DFT results

Calculations on an O atom (bonded to 2 In and 1 Ga; 3.97 Å from the defect) at interstitial H (charge -1; as a hydroxyl; nearest metals Zn at 2.5 Å, In at 2.9 Å, Ga at 3.3 Å, Ga at 3.4 Å and Zn at 3.6 Å) in amorphous InGaZnO4 of low density (4.75 g/cm³) with LAK on r²SCAN geometries (remark: such values missed their lab check; a learned potential made the glass; it may ionize in a larger cell; metals trap two of the electrons, and in HSE06 such forms are almost never as stable as charge +1) yield a ¹⁷O quadrupole coupling C_Q (eQV_zz/h) of 4.42 MHz.